Formula & Space group & Case & Method & Remark & Result \\
\hline
PF$_{3}$ bound to hydroxylated α-Al$_{2}$O$_{3}$(0001), areal density of bridging OH 15.3/nm² & - & molecular adsorbate, areal density 0.73 nm⁻² & r²SCAN+rVV10 & - & deformation energy of the surface 0.03 eV; deformation energy of the adsorbate 0.02 eV; interaction energy of the deformed adsorbate and surface -0.55 eV; nonlocal dispersion term of the adsorption energy -0.20 eV; zero-point energy change on adsorption 0.02 eV; highest harmonic wavenumber of the adsorbate 842 cm-1 \\
a-In–Ga–Zn–O with cation ratio In:Ga:Zn = 1:2:1 & - & Ga atom (bonded to 4 O; 3.67 Å from the defect) at interstitial H (charge +1; as a hydroxyl; nearest metals Zn at 2.5 Å, Zn at 2.5 Å, Zn at 2.5 Å, Ga at 3.2 Å and Ga at 3.2 Å) & LAK on r²SCAN geometries & such values missed their lab check; a learned potential made the glass; the sign means little, as η is near 1 & quadrupole coupling C_Q of ⁷¹Ga 12.5 MHz \\
anosovite-type Ta$_{3}$N$_{5}$ & - & As in an interstitial position & HSE & a lower state may be missing; this method missed its lab check & transition level above valence band (+3/+1) 1.76 eV; transition level below conduction band (+3/+1) 0.51 eV; transition level above valence band (+1/-1) 2.14 eV; transition level below conduction band (+1/-1) 0.13 eV \\
hexagonal Si$_{3}$N$_{4}$ & P6$_{3}$/m, hexagonal & β-Si$_{3}$N$_{4}$ structure, (0001)[-12-10] shear, other stress components relaxed & HSE06 on r²SCAN geometries & on a coarse k-mesh that may miss the band edges & band gap (at r2SCAN's highest stress) 4.36 eV \\
Si(100)-(2×1) slab with one OH at the same end of every dimer in a row and one H at the opposite end & - & Hf atom (bonded to 4 F, and to 2 O of the surface) of intact adsorbed HfF4, 0.85 nm⁻² coverage & r²SCAN ΔSCF on r²SCAN+rVV10 geometries & not checked against measurements; less sure for a transition metal in a compound & initial-state part of the Hf 4f7/2 shift (relative to Hf bonded to 4 F in gaseous HfF4) -1.47 eV \\
α-quartz SiO$_{2}$ & - & O-site N adjacent to Cu in an interstitial position, charge -1, spin 1/2, about C1 symmetry, nucleus: Cu with 1 N at 1.90 Å, 1 Si at 2.31 Å and 1 O at 2.36 Å, part of the defect and with the most spin & DD-PBE0 on HSE06 geometries & not checked against measurements; this charge is never the stable one & quadrupole coupling eQVzz/h of ⁶³Cu 73.6 MHz \\
TiSi2 & Cmcm & free-standing 0.53 nm thick (001) film, 3 atomic layers & PBEsol on rescaled r²SCAN geometries & not checked against measurements & excess energy over the bulk crystal (0 K) 0.640 eV/atom; excess energy per nominal surface area (0 K) 1.96 J/m² \\
manganese at the Σ5 (210)[001] symmetric tilt grain boundary in fcc rhodium & - & most stable site, solute coverage of 1 atom per 0.81 nm² & r²SCAN & - & shortest Mn-Rh distance from the solute 2.78 Å; Bader charge of the Mn solute 0.91 e; Hirshfeld magnetic moment of the Mn solute 4.05 μB; Voronoi volume of the Mn solute 16.4 Å³ \\
the gas-phase dissociative electron attachment e⁻ + GeF2Br2 → GeF2Br + Br⁻ & - & - & ωB97M-V//ωB97X-D3(BJ) & not checked against measurements & thermochemical threshold energy at 0 K -0.06 eV \\
protonation of adsorbed acac by H$_{2}$O* to form Hacac* and OH* on Ru(0001) & - & Hacac: acetylacetone (enol), acac: acetylacetonate & harmonic transition-state theory on rev-vdW-DF2 & this method missed its lab check on barriers & log10 of the forward rate constant in s⁻¹ (200 °C, per site at unit coverages) 10.8; log10 of the forward rate constant in s⁻¹ (300 °C, per site at unit coverages) 11.0; log10 of the forward rate constant in s⁻¹ (400 °C, per site at unit coverages) 11.0; log10 of the backward rate constant in s⁻¹ (300 °C, per site at unit coverages) 12.4 \\
Si2ON2 & Cmc21 & F on N's site, with the pure elements as reservoirs & r²SCAN with HSE06 band edges & not checked against measurements & formation energy with Fermi level in mid gap 1.76 eV; most stable charge with Fermi level in mid gap 0.00 e \\
an isolated pair of neutral Be and Zr atoms & - & lowest electronic state found, classical scattering by the repulsive part of the potential, by centre-of-mass energy & scalar-relativistic ωB97M-V & not checked against measurements & momentum-transfer cross section (at 100 eV) 2.26 Å²; momentum-transfer cross section (at 300 eV) 1.21 Å²; momentum-transfer cross section (at 1000 eV) 0.526 Å²; momentum-transfer cross section (at 3000 eV) 0.208 Å² \\
gas-phase reaction CH3C(O)CHCCH2 → CH3CO + CH2CCH & - & - & a collision-limit estimate on r²SCAN-D4//PBE0-D3(BJ) with Lindemann falloff & not checked against measurements & log10 of an upper bound on the rate constant in s⁻¹ (300 °C, in 100 Pa of N2) -7.8 \\
amorphous phase of Al$_{2}$SiO$_{5}$ & - & reaction Al-O + H2O → Al-OH + H-O of one molecule with one Al-O bond, for one 1.81 Å Al–O linkage taken as typical, its target Al having 4 bonds to O and its leaving O bridging 3 Al at 110° and 115° to the linkage, with the molecule at the site before reaction & r²SCAN+rVV10 & a learned potential made the glass; other bonds change too & Bader charge of the attacked Al 2.49 e; Bader charge of the leaving O -1.66 e; Bader charge of the molecule's O -1.39 e; Bader charge of the transferred H 0.66 e \\
hexagonal SiC & P6$_{3}$mc, hexagonal & substitutional O on the C site at the (4,1) stacking fault on the (0001) plane, 4H polytype, Zhdanov symbol read towards the Si-terminated face, charge state q = 0 & r²SCAN (VASP) & not checked against measurements; a lower structure may be missing & segregation energy (on the site nearest the fault plane, negative if bound, from the bulk's cubic site) -0.273 eV \\
gaseous Ti(NH2)(NMe2)2⁺ & - & singlet, cation of: amidobis(dimethylamido)titanium & ωB97X-D3(BJ) & - & shortest Ti-N distance (center to ligand) 1.827 Å; longest Ti-N distance (center to ligand) 1.862 Å; smallest N-Ti-N angle 119 degrees; largest N-Ti-N angle 122 degrees \\
aqueous cleavage of the Si-O bond of Si(OH)-O at a bridgehead of the cage Si(OSiH2O)3SiH (a cluster model of SiO2) by HF2⁻ & - & 1 M etchant, 3 more waters treated explicitly, associative channel & ωB97M-V/SMD//B3LYP-D4 & this method missed its lab check & Gibbs energy barrier at 25 °C (largest rise from the reactants or any minimum reached first) 41.2 kJ/mol; log10 of the Eyring rate per bond in s⁻¹ (25 °C, 1 mol/L of etchant) 5.6; log10 of the second-order Eyring rate constant per bond in L mol⁻¹ s⁻¹ (25 °C, dilute limit) 5.6 \\
the reaction CH2NH2* → CHNH2* + H* on Co(0001) & - & - & optB88-vdW//rev-vdW-DF2 & not checked against measurements & reaction energy (each species adsorbed separately) 0.04 eV \\
near-interface Si dangling bond with two O and one Si back-bonds at SiO$_{2}$ on Si(001) (model 2) & - & 0.9 Å into the amorphous SiO2 from interface 1, total charge 0, reaction: Si-H + H′2 → Si-H′ + HH′ & RPBE & one path at one site in one model; the same calculation in HSE06 missed its lab check & energy of the initial state relative to the neutral passivated site alone and H2 in the gas 0.30 eV; energy of the transition state relative to the neutral passivated site alone and H2 in the gas 2.58 eV; energy of the final state relative to the neutral passivated site alone and H2 in the gas 0.10 eV \\
cubic MgO & Fm-3m, cubic & H in an interstitial position adjacent to H in an interstitial position, charge -1, spin 1/2, about D2h symmetry, nucleus: O with 4 Mg at 1.90 to 2.04 Å and 2 H at 2.02 Å, 2.02 Å from the atom with the most spin, mean of 2 alike & HSE & this charge is never the stable one & isotropic ¹⁷O hyperfine coupling a 4.75 MHz; axial ¹⁷O hyperfine coupling b (A∥ = a + 2b) -6.28 MHz; quadrupole coupling eQVzz/h of ¹⁷O 3.12 MHz; field-gradient asymmetry η 0.11; net spin on the atom (in its Voronoi cell) 0.033 electrons; net p spin on the atom (in its PAW sphere) 0.025 electrons \\
rutile TiO2 with 2 Ga for Ti and 1 O vacancy in 8 formula units & - & lowest arrangement found, (110) film at -2% biaxial strain, space group Cm, the ideal rutile cell's axes a ≤ b & DFT-LDA & not checked against measurements; for one orientation of the dopants; the cell is polar, so this may be a frozen ferroelectric's response; undoped rutile TiO2 comes out much too soft; includes local shifts around the defects & ionic polarization from formal charges 15.1 μC/cm² \\
Si0.5Ge0.5(100)-(2×1), with one Cl on each dimer atom & - & etch step (*Ge)(*GeCl)(*Si)SiCl → the surface without it + SiCl2(g) (SiCl2 leaving, with its neighbour's Cl), 1.22 nm² cell & r²SCAN+rVV10 & this method missed its lab check on barriers; a lower path may exist; for the first to leave a perfect terrace; one random arrangement of the alloy; other bonds change too; the products lie above the transition state; the saddle covers only part of the step & overall barrier (largest rise from any state to a later one, desorption included) 4.35 eV \\
InGaZnO$_{4}$ in a low-density amorphous state at 4.75 g/cm³ & - & Ga atom (bonded to 5 O at 1.85 to 2.03 Å), melt-quench model no. 5, without defects & HSE06 on r²SCAN geometries & such values missed their lab check; a learned potential made the glass & quadrupole coupling C_Q of ⁷¹Ga -12.9 MHz \\
bare GaN(10-10) & - & surface N atom (bonded to H and 3 Ga; level with the adsorbate-free surface's top heavy atom) beside reacted MeOH (split into CH3O (on Ga) and H (on N)), coverage 1.01 per nm² & HSE06 ΔSCF on r²SCAN+rVV10 geometries & its lab check passed, but had no case like this; other products may be lower & core-level N 1s binding energy (from the vacuum level of the adsorbate-free surface, calibrated to one measured line) 402.57 eV; core-level N 1s binding-energy shift (relative to the substrate's own line) 0.79 eV \\
BaAg2Ge2 & I4/mmm & r2SCAN structure & r²SCAN + SOC & - & product ρλ of resistivity and mean free path (constant mean free path, along a) 18.3 ×10⁻¹⁶ Ω m²; product ρλ of resistivity and mean free path (constant mean free path, along c) 11.6 ×10⁻¹⁶ Ω m²; product ρλ of resistivity and mean free path (constant mean free path, from the conductivity's mean over directions) 15.3 ×10⁻¹⁶ Ω m² \\
a-In-Zn-O (cation ratio In:Zn = 2:1) & - & H atom (neighbours Zn at 1.74 Å (which has 4 O), In at 1.89 Å (4 O); nearest O at 2.73 and 2.82 Å) at an O vacancy holding one H (charge +1; as H on metal; the missing O was bonded to 2 In and 2 Zn; nearest metals In at 2.1 Å, Zn at 2.2 Å, Zn at 2.6 Å, In at 2.6 Å and Zn at 3.3 Å) & HSE06 on r²SCAN geometries & such values missed their lab check, which had only other elements; a learned potential made the glass & quadrupole coupling C_Q of ²H 0.065 MHz; field-gradient asymmetry η 0.16 \\
fluorinated beta-Ga$_{2}$O$_{3}$(010), 11.6 F/nm² & - & ligand transfer F* + AlH(CH3)2 → H* + AlF(CH3)2, which hands H to a top Ga atom (originally bonded to 3 F and 2 O), 1.37 nm² surface cell & transition-state theory on r²SCAN+rVV10 & this method missed its lab check on barriers; a lower path may exist; the products lie above the transition state; the surface is metastable, as it has a lower form & log10 of the rate constant of crossing the barrier in s⁻¹ (from the adsorbed state, 150 °C) 6.8; log10 of the rate constant of crossing the barrier in s⁻¹ (from the adsorbed state, 250 °C) 7.9; log10 of the rate constant of crossing the barrier in s⁻¹ (from the adsorbed state, 350 °C) 8.7 \\
amorphous Ta2O5 with 4.7 OH per nm², carrying the product of O-H* + MoF6 → O-MoF5* + HF & - & H2 adsorbed, 1.27 nm² cell, gas at 10 Pa & transition-state theory on ωB97M-V//r²SCAN+rVV10 & not checked against measurements; one patch of a glass that a learned potential made; the precursor's own reaction is doubtful; the slab has a lower form & log10 of the equilibrium fractional coverage by the intact molecule, ignoring reactions (250 °C) -7.7 \\
Ni overlayer of adatoms on Si-terminated NiSi$_{2}$(111) & - & surface cell area 1.15 nm² & optB88-vdW//rev-vdW-DF2 & not checked against measurements; the surface itself rearranges; may be far too high, as forms that rebuild the surface were set aside & mean formation energy per adsorbate (23.4 per nm², against Ni(s)) -0.03 eV \\
a-In-Zn-O (cation ratio In:Zn = 1:1) & - & In atom (neighbours O at 2.08, 2.10, 2.13, 2.17 and 2.21 Å; nearest metal In at 3.23 Å; 4.84 Å from the defect) at an O vacancy (charge +1; the missing O was bonded to 2 In and 1 Zn; nearest metals In at 2.0 Å, Zn at 2.1 Å, In at 2.3 Å, In at 3.1 Å and Zn at 3.8 Å) & HSE06 on r²SCAN geometries & not checked against measurements; a learned potential made the glass; it may ionize in a larger cell; this method's Ga and In couplings were 30 to 70% too small in two measured radicals; the isotropic part lacks core polarization; this form is never the stable one in HSE06 & isotropic ¹¹⁵In hyperfine coupling 61.0 MHz; principal ¹¹⁵In hyperfine value (smallest in size) 58.5 MHz; principal ¹¹⁵In hyperfine value (middle in size) 59.0 MHz; principal ¹¹⁵In hyperfine value (largest in size) 65.6 MHz \\
P substituting for one W atom at a depth of 4.6 Å in W(100) & - & - & r²SCAN+rVV10 on rescaled rev-vdW-DF2 geometries & the same calculation in rev-vdW-DF2 missed its lab check on pure metals & substitution energy (P taken from gaseous PH3 minus 3/2 H2, W returned to solid W) 1.82 eV \\
gaseous PH(iPr) & - & name: hydrido(isopropyl)phosphorus & r²SCAN-D4//ωB97X-D3(BJ) & not checked against measurements & vertical ionization energy 8.77 eV; adiabatic ionization energy (the cation is rearranged) 7.81 eV; vertical electron affinity 0.82 eV; adiabatic electron affinity 0.92 eV; anion vertical detachment energy 0.92 eV \\